Computed values

HfO₂ (space group Pca2₁, orthorhombic), F-Si pair (FO–SiHf), charge +1, at a 3-fold site of O, C1 symmetry, local vibrational mode: the highest of 3; PBEsol at r2SCAN's lattice (remark: its lab check passed, but had no case like this); harmonic vibrational frequency: 952 cm-1